r2SCAN+rVV10 gives Hg3GeO4 [P1] a cell volume per atom of 17.0 Å3/atom. DFT-r2SCAN predicts that a disordered solid solution of Zr1.875Rh1.125N4 [Pnma] has a cell volume per atom of 11.6 Å3/atom.